We ran optB88-vdW//rev-vdW-DF2 on Rh(CH2CHCH2)(CO)2 adsorbed on Si-terminated MnP-type RhSi(011) (axes b < a < c) precovered with 3.8 CH2CHCH2 per nm² (1.58 nm² cell) (remark: the same calculation in rev-vdW-DF2 missed its lab check on clean surfaces; the layer has a lower arrangement that the search missed) and found that its adsorption energy E$_{ads}$ (negative = bound) is -1.63 eV and its ΔE$_{ads}$ relative to the clean surface (positive = weaker adsorption) is 1.11 eV.
We ran rev-vdW-DF2 on AlH$_{2}$F/NiAl(100) (Al-terminated) (remark: this method missed its lab check) and found that its adsorption energy E$_{ads}$ (negative = bound) is -2.59 eV and its ΔE$_{f}$ (vs. Al(s), HF(g), H$_{2}$(g)) is -3.03 eV.
We ran RPBE-D3//r2SCAN+rVV10 on WF$_{6}$ adsorbate on a clean amorphous HfO$_{2}$ substrate (coverage 0.84 per nm², intact) (remark: not checked against measurements; one small patch, and a learned potential made the glass; at best metastable, as a reacted form is lower in r2SCAN+rVV10; a bond of the surface opens) and found that its adsorption energy (negative if bound) is -1.59 eV.
When acetone adsorbed on Si(111), with one H on each top Si atom (coverage 0.87 per nm², intact) is calculated with HSE06-D3//r2SCAN+rVV10 (remark: not checked against measurements; at best metastable, as a reacted form is lower in r2SCAN+rVV10), the adsorption energy (negative if bound) is -0.29 eV.
We ran r2SCAN+rVV10 on SiF$_{4}$ on clean hexagonal La$_{2}$O$_{3}$(0001) (coverage 0.83 per nm², intact) (remark: not checked against measurements) and found that its adsorption energy (negative if bound) is -1.97 eV.
We ran RPBE//rev-vdW-DF2 on 1,3-cyclohexadiene on C$_{2}$H$_{5}$-precovered Ru(0001), 4.9 C$_{2}$H$_{5}$ per nm² (1.02 nm² cell, chd: 1,3-cyclohexadiene) (remark: the same calculation in rev-vdW-DF2 missed its lab check on clean surfaces; the layer has a lower arrangement that the search missed; the search may have missed a lower arrangement of the layer) and found that its adsorption energy E$_{ads}$ (negative = bound) is 1.67 eV and its ΔE$_{ads}$ relative to the clean surface (positive = weaker adsorption) is 2.39 eV.
When EtOH adsorbed on α-cristobalite SiO2(101) with 4.9 OCH3 per nm² (coverage 0.61 per nm², intact) is calculated with RPBE-D3//r2SCAN+rVV10 (remark: not checked against measurements; distant slab atoms move, so it may depend on the cell's size), the adsorption energy (negative if bound) is -0.47 eV.
We ran r2SCAN+rVV10//rev-vdW-DF2 on Si2H6 adsorbed on Si-terminated CoSi2(111) precovered with 0.7 iPr-dad per nm² (1.49 nm² cell, iPr-dad: 1,4-diisopropyl-1,4-diazabutadiene) (remark: the same calculation in rev-vdW-DF2 missed its lab check on clean surfaces) and found that its adsorption energy E$_{ads}$ (negative = bound) is -0.44 eV.
We ran RPBE//rev-vdW-DF2 on W((CH3)3CN)2(N(CH3)2)2 adsorbed on Si-terminated tetragonal WSi2(112) (remark: the same calculation in rev-vdW-DF2 missed its lab check) and found that its adsorption energy E$_{ads}$ (negative = bound) is -0.03 eV.
We ran rev-vdW-DF2 on CH3 adsorbed on Mo(321) precovered with 7.2 CH3 per nm² (1.11 nm² cell) (remark: this method missed its lab check on clean surfaces; the search may have missed a lower arrangement of the layer) and found that its adsorption energy E$_{ads}$ (negative = bound) is -2.34 eV and its ΔE$_{ads}$ relative to the clean surface (positive = weaker adsorption) is 0.48 eV.
When CH4 adsorbed on Cu(100), with half a layer of Cl in fourfold hollows (c(2×2)) (coverage 0.99 per nm², intact) is calculated with vdW-DF2 (remark: not checked against measurements), the adsorption energy (negative if bound) is -0.14 eV.
When SiI$_{3}$OCH$_{3}$ adsorbed on O-precovered (11.7 nm⁻²) Si-terminated NbSi$_{2}$(10$\bar{1}$2) (1.53 nm² cell) is calculated with r2SCAN+rVV10//rev-vdW-DF2 (remark: the same calculation in rev-vdW-DF2 missed its lab check on clean surfaces; the surface itself rearranges; the layer has a lower arrangement that the search missed; may include a further rebuilding of the surface), the adsorption energy E$_{ads}$ (negative = bound) is -0.85 eV.